Calculated properties

Compound; Space group; System; Functional; Remark; Result
SnSiO3; P2/c; -; DFT-r2SCAN; -; "ρ 4.85 g/cm3; energy relative to competing phases 94 meV per atom; E_coh per atom 5.57 eV/atom"
Ba2SrBeO4; C2/c; -; r²SCAN+rVV10; -; magnetic moment 0.00 Bohr magnetons per atom
SnGe2; I41/amd; (112)-oriented surface; DFT-r2SCAN; -; surface energy 0.85 J/m^2
Gd2Ge2O7; C2/m; -; DFT-HSE06; -; magnetic moment 0.00 Bohr magnetons per atom
CdHfN2; R-3m; -; r²SCAN+rVV10; -; calculated band gap E_g 2.19 eV
LuYMg2O4F2; R3m; -; HSE06+D3; -; magnetic moment 0.00 Bohr magnetons per atom
Ba3Si4Se; Pnma; gap: HSE06, wavelength: 589, thickness: 500; r²SCAN with independent particles and HSE06's gap, where absorption reaches 1 per μm; by direct transitions alone, 0.12 eV above the indirect gap; photon energy at which the absorption coefficient reaches 1 μm⁻¹ 2.02 eV
CaSc3Mg2; P-6m2; -; r²SCAN+rVV10; -; formation energy from the elements 0.09 eV/atom
Hf5Au10Zn3In2; I4/mmm; (107) surface; DFT-r2SCAN; -; surface energy 1.31 J/m^2
Cs2SiSe3; C2/m; -; r²SCAN+rVV10; -; "ρ 4.06 g/cm3; energy relative to competing phases -34 meV per atom; E_coh per atom 3.60 eV/atom"
CsPb; I41/acd; (112)-oriented surface; r²SCAN+rVV10; may be polar; surface energy 0.30 J/m^2
Bi3SbTeSe3S4; Cm; -; vdW-DF-cx; -; atomic volume 26.1 Å^3/atom
BaBiCl5; C2/c; no spin; HSEsol; -; atomic volume 36.0 Å^3/atom
YMoSbO6; P-421m; -; r²SCAN+U+rVV10; -; incompressibility 66 GPa
La6Ir3O; Cmc21; -; DFT-r2SCAN; -; calculated band gap E_g 0.00 eV
CdZn2As2; P42/nmc; -; the study of doping limits (r²SCAN, against HSE06's band edges); -; "p-type pinning level E_pin − E_VBM -0.18 eV; upper limit of the Fermi level under n-type doping, measured down from the CBM 0.11 eV"
Sc2VO5; P21/m; -; r²SCAN+U; -; formation energy from the elements -3.35 eV/atom
Ba2LuTaO6; I4/m; V_O^0, O-rich; DFT-r2SCAN; -; formation energy E_f 6.93 eV
kesterite Cu2ZnSiS4; -; -; a fit to the RPA's screening (on r²SCAN's bands); -; screening parameter μ 1.31 Å⁻¹
Ti9Ni2Ru18B8; P4/mbm; neutral Ti vacancy; DFT-r2SCAN; -; total magnetic moment change ΔM upon vacancy formation -0.40 μB
Ca3Al2Hf2SiO12; I4122; -; DFT-HSE06; -; calculated band gap E_g 6.48 eV
Co2Ge; Pnma; (100)-oriented surface; DFT-r2SCAN; -; vacuum work function 4.55 eV
RbInSbTe; P-1; -; r²SCAN+rVV10; -; calculated band gap E_g 0.91 eV
Cu24Al7Pb; Fm-3m; (100)-oriented surface; DFT-r2SCAN; -; surface energy 1.56 J/m^2